formula; system; functional; remark; impurity segregation energy at the most favourable site with respect to a substitutional lattice site in bulk RuAl (negative = exothermic) [eV]
Mg substituting for Ru at the Σ5 (310)[001] symmetric tilt grain boundary in CsCl-type RuAl; one solute atom per 0.84 nm²; DFT (r2SCAN); not checked against measurements; -1.07